DFT results

Within transition-state theory on r2SCAN+rVV10 (no better than guessing on published processes), the initial uptake of MoCl5 after the inhibitor (dimethylamino)trimethylsilane (100 Pa; a layer with a one-molecule gap in each cell wherever it stays) on bare Mo(110) compared with AlN(0001) terminated on its top Al atoms by NH2 (three sites in four) and NH3 (one site in four) (precursor at 10 Pa) (remark: this method missed its lab check on sticking probabilities; first steps on ideal surfaces, not a film's selectivity; this approach missed its lab check on selectivity; uptake on AlN may be too low; uptake on Mo(110) may be too high) is found to have a log10 of the uptake rate on Mo(110) over that on AlN (250 °C) of 3.2, a log10 of the uptake rate on Mo(110) over that on AlN (400 °C) of 3.6 and a log10 of the uptake rate on Mo(110) over that on AlN (550 °C) of 3.8.